Mo₃NiB₃ (No. 63), Nb substitutional on Mo (15-fold site), on 1 of 18 sublattice sites; r2SCAN+rVV10; substitution energy E_sub: -0.7 eV
Y₂Ni₄AlSi₃ (No. 21), Ge substitutional on Si (4-fold site), on 1 of 9 sublattice sites; hybrid DFT (HSE06); substitution energy E_sub: 0.2 eV
WGeSi (Fmm2), As substituting for Si (site 2 of 3), 1 in 12; SevenNet-l3i5 (machine-learned potential); substitution energy E_sub: 1.1 eV
AuAl7 (Fm-3m), Zn substituting for Al (next to 12 Al), 1 in 56; r2SCAN+rVV10; substitution energy E_sub: 0.3 eV